Calculated properties

According to optB88-vdW, CaRhMnSi2 (space group I-4m2, #119) has a density of states within about 0.2 eV of the Fermi energy of 0.633 states/eV per atom, a spin polarisation in the vicinity of the Fermi level of -42.76 % and a maximum atom-resolved spin moment of 2.301 Bohr magnetons.

At the HSE06 hybrid DFT level, LaNiO4 (space group P-1) shows a volume per atom of 12.9 Å3/atom.

According to r²SCAN+rVV10, AuTlBr4 (space group C2/m, #12) ((010) in-plane biaxial strain of -0.75%) has a min. optical phonon freq. at Γ (imag. as negative) of 38.97 cm⁻¹.

At the DFT (PBEsol) level, Sr2IrRhIn4 (space group Amm2, #38) shows a min. optical phonon freq. at Γ (imag. as negative) of 75.39 cm⁻¹.